First-principles data

## Pb3Ge5 (space group Pmm2)
optB88-vdW results
formation enthalpy: 0.18 eV atom⁻¹

## SrHfPd2Al (space group I-4m2)
LAK results
formation enthalpy: -0.54 eV atom⁻¹

## BaGa2O4 (space group P21)
r2SCAN meta-GGA results
direction-averaged hole mass m_h (harmonic mean): 1.536 m₀

## ordered ZnS0.8Te0.2 (space group I-4m2)
r2SCAN+D3(BJ) results
lowest optical phonon frequency at Γ (imaginary shown as negative): 51.35 cm⁻¹
one-third of the trace of the high-frequency dielectric tensor: 5.976
directionally averaged long-wavelength refractive index: 2.445

## KNaSn2Br6 (space group R3)
r2SCAN meta-GGA results
computed bandgap energy: 2.75 eV

## RbNaCdF6 (space group P312)
r2SCAN meta-GGA results
remark: doubtful: two programs disagree under PBEsol
lattice parameter c: 5.872 Å
average nearest-neighbor distance at the 6-coordinate Cd site: 2.053 Å

## Sc2ZnTiO6 (space group R-3)
HSE06 hybrid DFT results
elastic Debye temperature θ_D: 605.5 K

## BaLa2Ag (space group P4mm)
r2SCAN+SOC results
formation enthalpy: -0.08 eV atom⁻¹